Computed values

PET-MAD-S 1.6 (machine-learned potential) predicts that Ag5Cu (space group Amm2) has a volume per atom of 16.5 Å^3/atom.